Formula; Space group; Case; Functional; Remark; Result
In2CdSiAs4; I-42m; -; r²SCAN; -; "phonon-induced slope of E_g(T) at 300 K without thermal expansion -0.18 meV/K; fixed-lattice el-ph contribution to ΔE_g(ZPR) -29 meV; phonon-induced band gap shift at 300 K (fixed lattice, including zero-point motion) -68 meV"
Rh3YB2; P6/mmm; -; r²SCAN; -; "single-axis rms displacement u_rms (Y, 298 K) 0.086 Å; single-axis rms displacement u_rms (Rh, 298 K) 0.074 Å; single-axis rms displacement u_rms (B, 298 K) 0.087 Å"
CuScS2; P3m1; -; r²SCAN; -; "ω_max 399 cm-1; maximum longitudinal phonon frequency at the Gamma point 395 cm-1; ⟨ω_ph⟩ 210 cm-1; Debye temperature from the mean phonon frequency 402 K; widest phononic band gap 0 cm-1; zero-point vibrational energy 39.0 meV/atom"
Ti5Si3; I4/mcm; -; r²SCAN; without LO-TO splitting; highest-frequency Γ mode without LO–TO splitting 455 cm-1
KCuHfSe2S; Cmcm; at 300 K; r²SCAN; -; "median speed of the phonons responsible for heat conduction along the easiest heat-flow direction 1.9 km s⁻¹; median relaxation time τ of the heat carriers in the direction of maximum thermal conductivity 7.6 ps"
wurtz-stannite AgCd2GaSe4; Pmn21; -; r2SCAN and r2SCAN+rVV10; signs depend on the cell's orientation; "electronic part of the linear electro-optic coefficient r33 2.88 pm/V; electronic part of the linear electro-optic coefficient r23 -1.31 pm/V; electronic part of the linear electro-optic coefficient r13 -1.31 pm/V; electronic part of the linear electro-optic coefficient r51 -1.29 pm/V; electronic part of the linear electro-optic coefficient r42 -1.29 pm/V"
YKTe2; R-3m; absolute temperature 300 K; r2SCAN+rVV10; -; "a-axis lattice thermal conductivity 4.2 W/mK; lattice thermal conductivity along the b axis 4.2 W/mK; c-axis phonon thermal conductivity k_ph 2.4 W/mK"
Al2Ru; I4/mmm; absolute temperature 600 K; r²SCAN; -; "frequency at 50% cumulative lattice thermal conductivity 137 cm-1; frequency at 90% cumulative lattice thermal conductivity 306 cm-1"